First-principles data

Hg₃S₅SeZn₃ in P3m1
functional: DFT-PBEsol
formation energy: -0.4 eV per atom

AuInTe₂ in P6̄m2
functional: PBE+D3(BJ)
formation energy: 0.1 eV per atom

GeO₈Si₂W in Pm
functional: DFT-PBE
formation energy: -2.1 eV per atom

BAlN2 in P-4m2
functional: MACE-MPA-0+D3(BJ) (machine-learned potential)
formation energy: -1.1 eV per atom